Simulation summary

Sn2Ge3Si3 (space group P3m1) (under -1.5% of biaxial strain in the (0001) plane (on the ordered crystal's own axes)) was studied in PBEsol, where its calculated gap between filled and empty levels equals 0.000 eV.

YbCuSb2 (space group P4/nmm) was studied in PBEsol, where its formation energy equals -0.57 eV per atom.

PtSbSe (space group P2_13) was studied in MACE-MPA-0 (machine-learned potential), where its formation energy equals -0.46 eV per atom.

Within PBEsol, PdGaO2 (space group R-3m) is found to have a bulk modulus of 187 GPa.

Platinum replacing lutetium in monoclinic fergusonite LuNbO4 (1 in 4) was studied in LDA (remark: doubtful: it includes the strain energy of another functional's geometry), where its substitution energy equals 10.94 eV.

A neutral Se-on-S antisite (next to 2 Mo and 1 W) in WMo3S2Se6 (space group Pm) (24-atom cell, from the pure elements) was studied in SCAN+rVV10 (remark: doubtful: it includes the strain energy of another functional's geometry), where its formation energy equals 0.49 eV.

Within PBEsol, tungsten replacing zirconium (site 1 of 2) in Hf2Zr2NbN5 (space group C2) (1 in 6) is found to have a density of states within about 0.4 eV of the Fermi level of 0.341 states/eV per atom.

Mg8C8GeN15 (space group R3m) (close pair) was studied in PBEsol, where its net spin moment of the cell equals 2 μB, its largest spin moment on one atom equals 0.205 μB and its interaction energy of the pair (negative for attraction) equals -2.656 eV.

Within r2SCAN+SOC, Ga substituting for Al in Y3AlC3 (space group Pmma) (1 in 4) (remark: doubtful: it includes the strain energy of another functional's geometry) is found to have a substitution energy of -0.15 eV.

Within SOGGA, gallium replacing zinc in RhPt3Zn4 (space group P4/mmm) (1 in 16) (remark: doubtful: the cells may differ in a second way, such as a distortion that only some of them made, so their differences needn't come from the stated change) is found to have a density of states within about 0.4 eV of the Fermi level of 0.277 states/eV per atom.

Within HSEsol, the SrIrSi (001) surface (space group P2_13) (9.7 Å film) (remark: doubtful: it includes the strain energy of another functional's geometry) is found to have a surface energy of 1.00 J/m².

Y2Pt4AgAl3 (space group P-4m2) was studied in r2SCAN, where its density of states within about 0.4 eV of the Fermi level equals 0.435 states/eV per atom.

A neutral missing palladium atom (site 1 of 3) in RuPd5GeSi2 (space group Amm2) (36-atom cell) was studied in r2SCAN, where its density of states within about 0.4 eV of the Fermi level equals 0.422 states/eV per atom.

Within r2SCAN, neutral antisite germanium on the nickel sublattice in Ni3Ge (space group P6_3/mmc) (24-atom cell, Ni-rich) is found to have a formation energy of 1.62 eV.

A slab model of the (100) surface of MgHfBi (about 11 Å thick ({110} on the underlying tetragonal axes), with Cd for the outermost Mg) was studied in PBEsol, where its mean distance to the nearest neighbour equals 2.992 Å, its height between the outermost atoms equals 9.146 Å and its distance from a replaced site to the nearest atom of the rest of the film equals 3.125 Å.

Within rev-vdW-DF2, a 2D sheet of Ni2AsSe2 (space group P6_3/mmc) (4 layers) is found to have a work function of 5.40 eV.

Within PBEsol, SrRuCoO6 (space group P312) is found to have a calculated gap between filled and empty levels of 0.017 eV.

Within r2SCAN, CsLiTeBr4Cl2 (space group C2) is found to have a volume of 36.9 Å³ per atom.

Neutral antisite platinum on the bismuth sublattice (site 1 of 2) in Sr8PtBi5 (space group I-4) (28-atom cell) was studied in r2SCAN, where its mean outward shift of the defect site's first shell of neighbours equals -0.072 Å and its largest shift of a host atom equals 0.225 Å.

Within HSE06, a neutral P-on-Ga antisite (site 4 of 5) in Ga5Al2P7 (space group R3m) (42-atom cell) is found to have a calculated widest gap near the Fermi level of 0.852 eV and a calculated gap between filled and empty levels of 0.680 eV.

Within PBEsol, CsCrSe2 (space group R-3m) is found to have an elastic constant C33 of 91.34 GPa, an elastic constant C44 of 29.82 GPa, a largest spin moment on one atom of 3.003 μB, a Poisson's ratio (Hill average) of 0.254, a longitudinal speed of sound in a polycrystal of 3.911 km/s and a transverse speed of sound in a polycrystal of 2.245 km/s.

Eu2Co3RuSi4 (space group C222) was studied in PBEsol, where its magnetic moment equals 1.36 μB per atom.

Gold replacing silver in FePd9Ag2 (space group P4/mmm) (1 in 4) was studied in r2SCAN+rVV10 (remark: doubtful: it includes the strain energy of another functional's geometry), where its substitution energy equals -0.21 eV.

Within r2SCAN, Ta4NbGe3 (space group I4/mcm) is found to have a formation energy of -0.41 eV per atom.